DFT results

Compound, Space group, System, Functional, Remark, Result
the gas-phase protolysis Pt(CH3)2(CO)2 + HCl → Pt(CH3)Cl(CO)2 + CH4, -, -, PW6B95-D3(BJ)//ωB97X-D3(BJ), the same calculation in ωB97M-V missed its lab check on transition metals' reaction enthalpies, reaction enthalpy at 298 K -106.5 kJ/mol
wurtzite AlN with B on 8.33% of the cation sites, -, "(0001) film at -1% biaxial strain, one quasi-random Al44B4N48 cell, uniform polarization reversal through the layered hexagonal structure", DFT (r2SCAN), -, spontaneous polarization (half the charge switched along c) 143.2 μC/cm²
"4-atom Sn cluster on the bare (001) surface of tetragonal, β-Mo₂N-type W₂N", -, unreacted adsorbed state, DFT-PBEsol, "the same calculation in r2SCAN+rVV10 missed its lab check; the surface is metastable, as it has a lower form", energy of the heaped or upright form less the flat-lying form 1.10 eV
an isolated pair of neutral C and Ga atoms, -, "lowest electronic state found, relative to the separate atoms", scalar-relativistic Hartree-Fock, not checked against measurements, interaction energy (1.5 Å apart) 1.471 eV; interaction energy (1.6 Å apart) -0.220 eV
cubic OsSi (osmium silicide), No. 221, "random vacancies on the Os sublattice, 12% of Os sites, equivalent to 6.1 per 100 total lattice sites, no thermal vibrations, isotropic average", PBEsol + Kubo-Greenwood, "not checked against measurements; spin-orbit coupling, which is left out, would probably raise it", residual resistivity 35.4 μΩ cm; residual resistivity per defect concentration 5.8 μΩ cm per % of sites
the gas-phase dissociative ionization e⁻ + Al(vinyl)Cl2 → Al(vinyl)Cl⁺ + Cl + 2 e⁻, -, -, CCSD(T)//ωB97X-D3(BJ), not checked against measurements, thermochemical threshold energy at 0 K 12.13 eV
SiO2 on Si(001) (model 2), -, "Si dangling bond (backed by three Si, a centre of the Pb family) near the interface, 1.2 Å into the Si from interface 2, total charge 0, reaction: Si-H + HF → Si-F + H2", DFT (r2SCAN), one path at one site in one model; the products have a lower arrangement; only H's modes are counted; not checked against measurements, zero-point correction to the forward barrier (with hydrogen) -0.111 eV; zero-point correction to the forward barrier (with deuterium) -0.078 eV; zero-point correction to the reverse barrier (with hydrogen) 0.003 eV; zero-point correction to the reverse barrier (with deuterium) 0.002 eV; zero-point correction to the reaction energy (with hydrogen) -0.114 eV; zero-point correction to the reaction energy (with deuterium) -0.080 eV
O at the asymmetric 52.2° grain boundary (3 -4 0)/(2 -11 10) (Σ75) in bcc Mo, -, "lowest arrangement found, 2.69 solute atoms per nm²", DFT (r2SCAN), not checked against measurements; the solute changed the boundary's structure, segregation energy from its most stable site in bulk Mo (negative if bound) (mean per solute atom) -2.73 eV
a free-standing (101) film of 6 cation layers cut from rutile (P42/mnm) GeO2, -, bare, one-shot HSE06 on r2SCAN+rVV10 orbitals and geometries, this method missed its lab check; the k-mesh can miss a band edge, "ionisation energy (from the bulk band edge, mean of both faces) 8.64 eV"
Ti(cyclo[CCHCHCHCH])Cl3 adsorbed on Si-terminated C49-TiSi2(021) (axes a < c < b), -, -, optB88-vdW//rev-vdW-DF2, the same calculation in rev-vdW-DF2 missed its lab check, "formation energy (against Ti(s), CH4(g), HCl(g) and H2(g)) -0.08 eV"
gas-phase dissociative electron attachment e⁻ + GaMeI2 → GaMeI + I⁻, -, -, ωB97M-V//ωB97X-D3(BJ), not checked against measurements, thermochemical threshold energy at 0 K 0.07 eV
amorphous In-Ga-Zn oxide (In:Ga:Zn = 10:1:1), -, "In atom (bonded to 4 O; 3.94 Å from the defect) at an O vacancy (charge +2; the missing O was bonded to 3 In and 1 Zn; nearest metals Zn at 2.1 Å, In at 2.2 Å, In at 2.3 Å, In at 2.3 Å and Ga at 3.4 Å)", HSE06 on r2SCAN geometries, "such values missed their lab check, which had only other elements; a learned potential made the glass", quadrupole coupling C_Q of ¹¹⁵In -324 MHz
InMe3 adsorbed on amorphous Si3N4 with 4.3 NH2 and 4.3 NH per nm², -, "coverage 0.86 per nm², reacted: split into InC2H6 (on N) and CH3 (on Si), 1 In-C bond opened", rev-vdW-DF2//r2SCAN+rVV10, "not checked against measurements; one small patch, and a learned potential made the glass; the surface is metastable, as it has a lower form; other products may be lower", reactive adsorption energy from the gas (negative if exothermic) -2.31 eV
w-AlN, -, (0001) thin film under +2% biaxial strain, DFT (r2SCAN), not checked against measurements, longitudinal sound speed along c at open circuit 10.72 km/s
hexagonal Ru, No. 194, "In impurity on the (0001) surface, unreconstructed stepped (011̄9) surface, terraces averaging 10.5 Å in width between alternating A- and B-type steps, substitutional In on a first-layer Ru site at the bottom of the A-type step (close-packed, square microfacet), 1 In per 8.1 Å of step length", DFT-PBEsol, converged only to about 0.04 eV, change in the work function from the clean surface's -0.06 eV
zinc blende SiGe, -, "vacancy on the Ge sublattice, alloy with ordered site occupancy, spin-only moment 0 μ_B at charge state 0, 1 μ_B at charge state -1", DFT (r2SCAN), "the same atoms are lower as another defect; the spin is unsure; such barriers missed their lab check, and real ones can be far lower", Marcus capture barrier (electron capture at charge 0) 0.32 eV; Marcus capture barrier (hole capture at charge -1) 0.18 eV
an isolated pair of neutral Ni and Se atoms, -, "lowest electronic state found, spin-unrestricted", scalar-relativistic r2SCAN, -, expectation value of S² (2 Å apart) 2.01
vapor-phase elimination of atomic Cl from MoFCl₃ to give MoFCl₂, -, -, CCSD(T)//ωB97X-D3(BJ), not checked against measurements, bond dissociation energy at 0 K 3.30 eV
isolated slab with 12 metal-atom layers built from bulk ferroelectric Pca21 HfO₂ in the (011) orientation, -, "spontaneous polarization along c, positive termination takes up 1 OH⁻ and negative termination 1 H⁺, both per 37 Å²", r2SCAN+rVV10, not checked against measurements; sensitive to the arrangement of H, "vacuum level at the polarization's positive face minus that at its negative face 1.48 eV; change in ionisation energy from the bare film (from the bulk band edge, mean of both faces) 0.12 eV"
Si₅₂N₅₆H₁₆ model of Si-rich a-SiN:H with 13% hydrogen content, -, "reaction Si-N + HF → Si-F + H-N of one molecule with one Si-N bond, one representative bond, d(Si–N) = 1.75 Å, forming ∠Si–N–Si = 118° and 127°, attacked Si bound to 4 N, leaving N to 3 Si", rev-vdW-DF2 on r2SCAN+rVV10 geometries, "barely checked against measurements; the glass is a bond-switching model; probably about 0.2 eV too low, to judge by coupled cluster on molecules; the attacked bond doesn't fully break; a higher saddle may lie on the way", transition-state energy (relative to the free gas and the empty glass) 1.09 eV; activation barrier (from the molecule's lowest state beside the bond) 1.63 eV
gas-phase dissociative electron attachment e⁻ + TaCl2(NMe2) → TaCl(NMe2) + Cl⁻, -, -, PBE0-D3(BJ)//ωB97X-D3(BJ), not checked against measurements; a ground state's spin is unsure, thermochemical threshold energy at 0 K 1.33 eV
tetragonal Ta₂Si (tantalum silicide), No. 140, -, r2SCAN + SOC, not checked against measurements, electron-phonon coupling constant λ 0.301; transport electron-phonon coupling constant λ_tr (along a) 0.318; transport electron-phonon coupling constant λ_tr (along c) 0.321; logarithmic average phonon energy ω_log 16.1 meV
SiH₃SiH on Ni-terminated delta-Ni₂Si(100) (axes b < a < c), -, -, rev-vdW-DF2, -, shortest bond from adsorbate Si to surface Ni 2.30 Å; shortest bond from adsorbate Si to surface Si 2.65 Å; shortest bond from adsorbate H to surface Ni 1.55 Å; longest Si-H bond length within the adsorbate 1.79 Å; Si-Si bond length within the adsorbate 2.57 Å
NH adsorbed on OH-terminated amorphous Al₂O₃ (7.2 OH nm⁻²), -, "coverage 0.90 per nm², reacted: NH2 (with H from the surface, on O)", ωB97M-V//r2SCAN+rVV10, "not checked against measurements; one small patch, and a learned potential made the glass; the surface is metastable, as it has a lower form; other products may be lower", reactive adsorption energy from the gas (negative if exothermic) -2.15 eV